DFT results

At the CHGNet 0.3.0 (machine-learned potential) level, 2H-germanium shows a Hill-averaged shear modulus GH of 3.68 GPa, an E_Hill of 10.77 GPa, a C11 of 57.63 GPa, a C12 of 52.42 GPa, a C13 of 48.15 GPa and a C33 of 57.38 GPa. In experiments on Ge (Fd-3m), the Young's modulus is 132 GPa. In experiments on Ge (cubic, Fd-3m), the shear modulus is 53.82 GPa (298 K).
According to PBEsol, HgPb2Sn2S5 [No. 8] (lattice parameters set to Sn2Pb2HgSe5 values) has an average nearest-neighbor distance ⟨dNN⟩ of 2.721 Å and an average distance from the S site to its 6 nearest neighbors of 3.016 Å.
At the r²SCAN level, barium metaniobate [No. 51] (ε_biax = +1.2% in the (001) plane) shows an electron band mass of 0.66 m₀.
At the r2SCAN+D3(BJ) level, LaClAt2 [No. 160] shows a heat of formation of -2.06 eV/atom.
According to HSE06, InAl4As4Sb [I-4m2] has a calculated electronic band gap of 1.64 eV.
At the optB88-vdW level, AlZnCuO3 [No. 156] (remark: doubtful: it includes the strain energy of another functional's geometry) shows a heat of formation of -1.88 eV/atom.
According to r²SCAN, AlTeS [No. 14] has a heat of formation of -0.73 eV/atom.
According to HSE06, Al3CuNi2 [No. 156] (lattice parameters set to Ni2AgAl3 values) has a density of electronic states g(E) within roughly 0.2 eV on either side of the Fermi level of 0.290 states/eV per atom.
At the PBEsol level, CdZnCu2Mg4Ba2 [No. 99] (remark: without LO-TO splitting) shows a top zone-centre optical mode of 232 1/cm.
According to PBEsol, Ga5P3As2 [C2] has a heat of formation of -0.37 eV/atom.
According to r²SCAN, Rb2SBr4 [No. 139] has an electron band mass of 0.72 m₀.
At the SevenNet-l3i5 (machine-learned potential) level, Mg6TiS8 [Fm-3m] shows a longitudinal wave speed cL in a polycrystal of 6.354 km/s, a polycrystalline shear wave velocity of 3.554 km/s and a Debye temperature from elastic constants of 442.7 K.